Task: estimate the r2SCAN+rVV10 with HSE06 band edges result for Mg on Er's site in CsErZnSe3 (Cmcm) (remark: further charges may be stable; 4f levels left out).
Answer: transition level above valence band (0/-1) 0.65 eV and transition level below conduction band (0/-1) 2.40 eV

Q: What does r2SCAN+rVV10 give for the (112) tetragonal ordered Mg0.5Cd0.5Se surface (P-4m2) (terminated by MgCdSe2 over MgCdSe2)?
A: The tensile surface stress averaged over directions is 0.2 N/m.

Q: What does r2SCAN+rVV10 give for monoclinic SbP5O15 (P2_1/m)?
A: The layer ionisation energy is 8.70 eV, the layer electron affinity is 7.82 eV, the layer thickness between outermost nuclei is 11.54 Å, the layer spacing in the crystal is 7.53 Å and the shortest contact between layers is 2.73 Å.

Task: estimate the r2SCAN with HSE06 band edges result for the B_{Al} defect in huntite-type HoAl3B4O12 (at the allowed chemical potentials that minimize its formation energy) (remark: further charges may be stable).
Answer: formation energy with Fermi level at valence band top (charge 0) 2.85 eV, formation energy with Fermi level at valence band top (charge -1) 9.30 eV and formation energy with Fermi level at valence band top (charge -2) 14.87 eV